According to HISS, a two-dimensional crystal of monoclinic In₅GaTeSe₅ (Cm) (1L) (remark: doubtful) has an electron affinity of 4.0 eV. At the PBEsol+D3 level, a two-dimensional crystal of rhombohedral Al₂B₄N₅P (R3) (1L) (remark: doubtful) shows an electron affinity of 3.6 eV. At the r2SCAN level, a (100)-oriented tetragonal SrAl₂Te₄ surface (I422) (film 8.2 angstroms in thickness) shows an electron affinity of 3.4 eV. At the PBEsol level, a (001)-oriented orthorhombic CaGeO₃ perovskite surface (film 5.3 angstroms in thickness) shows an electron affinity of 2.6 eV. According to LDA, a (101)-oriented tetragonal AgAlSe₂ surface (P4₂/m) (film 17.2 angstroms in thickness) has an electron affinity of 3.7 eV. At the HSEsol level, a thin film exposing the (110) face of La₃CuO₆ (~10 Å thick, indexed on the ordered crystal's axes, outermost O replaced by S) shows an electron affinity of 5.0 eV. At the HSE12s level, a (010)-oriented orthorhombic Pb₄CdS₅ surface (Immm) (film 11.7 angstroms in thickness) shows an electron affinity of 3.0 eV. At the HISS level, a (010)-oriented monoclinic Mg₂CdO₃ surface (Cc) (film 15.1 angstroms in thickness) shows an electron affinity of 2.9 eV. According to PBEsol, a (010)-oriented monoclinic GaAlTe₃ surface (Cc) (film 6.3 angstroms in thickness) has an electron affinity of 4.3 eV. According to PBEsol, a (112̄0)-oriented trigonal In₂Al₂PAs₃ surface (P3m1) (film 8.2 angstroms in thickness) has an electron affinity of 3.8 eV. According to LDA, the (001) surface of LaSe2 (P21/c) (12.6 Å film) has an electron affinity of 3.9 eV. At the vdW-DF level, the (311) surface of Cu2O (Pn-3m) (3.8 Å film) shows an electron affinity of 4.3 eV. When Cu2O (cuprite, Pn-3m) is measured, the electron affinity is 3.1 eV (300 K, approximate value). According to BLYP, a (112̄0)-oriented trigonal ULa₂O₆ surface (P3̄m1) (film 5.9 angstroms in thickness) has an electron affinity of 3.7 eV. At the r2SCAN level, a two-dimensional crystal of hexagonal ZrSeTe (P6₃mc) (number of layers: 5) shows an electron affinity of 5.0 eV. At the PBEsol level, a (001)-oriented cubic CaMnF₆ surface (Fm3̄m) (film 12.1 angstroms in thickness) shows an electron affinity of 5.9 eV. According to r²SCAN+rVV10, a (100)-oriented tetragonal KNa₂CrO₄ surface (I4̄2m) (film 8.6 angstroms in thickness) has an electron affinity of 3.8 eV. According to r2SCAN, a (100)-oriented tetragonal Pb₃SnSe₄ surface (I4/mmm) (film 12.1 angstroms in thickness) has an electron affinity of 3.3 eV. According to LDA, a (100)-oriented tetragonal CaPdBN surface (P4/nmm) (film 9.3 angstroms in thickness) has an electron affinity of 3.4 eV. At the HSE06 level, the (11-20) surface of CsTlZn2Sb2 (P-3m1) (9.0 Å film) shows an electron affinity of 2.7 eV. At the LDA level, a (100)-oriented tetragonal Al₃PAs₂ surface (I4̄m2) (film 6.0 angstroms in thickness) shows an electron affinity of 5.3 eV. According to HSE12s, the (001) surface of BaH4O2Br2 (C2/c) (3.8 Å film) has an electron affinity of 1.8 eV. At the rVV10 level, a two-dimensional crystal of monoclinic ZrSe₂I₂ (C2/m) (number of layers: 3) shows an electron affinity of 4.7 eV. According to LDA, a (112̄0)-oriented trigonal Pb₂SnS₂Te surface (P3̄m1) (film 8.5 angstroms in thickness) has an electron affinity of 3.8 eV. According to r²SCAN+rVV10+SOC, a two-dimensional crystal of trigonal LaTlI (P3̄m1) (1L) has an electron affinity of 3.5 eV. At the r²SCAN+D3(BJ)-ATM level, the (100) surface of YAgS2 (C2) (13.3 Å film) shows an electron affinity of 4.3 eV. According to LDA, a neutral missing Se atom (next to 3 Sb) in a sheet of InSbSSe₂ (supercell of 35 atoms) (remark: doubtful) has an electron affinity of 4.7 eV. According to PBEsol, a (100)-oriented orthorhombic MgZn₄S₄Se surface (Imm2) (film 3.9 angstroms in thickness) has an electron affinity of 3.3 eV. According to HISS+SOC, a (100)-oriented tetragonal ZrSnO₄ surface (I4̄m2) (film 5.9 angstroms in thickness) has an electron affinity of 3.1 eV. At the r2SCAN level, the (010) surface of RaAg2SnS4 (I222) (7.2 Å film) shows an electron affinity of 3.8 eV. At the PBEsol level, a (010)-oriented monoclinic CdHgZn₂Te₄ surface (Cm) (film 6.6 angstroms in thickness) shows an electron affinity of 3.6 eV. At the r2SCAN level, a neutral Se vacancy in a sheet of VSe2H (48-atom cell) shows an electron affinity of 4.8 eV. At the HSE06 level, a (001)-oriented cubic Na₃NbSe₄ surface (I4̄3m) (film 18.4 angstroms in thickness) shows an electron affinity of 4.1 eV.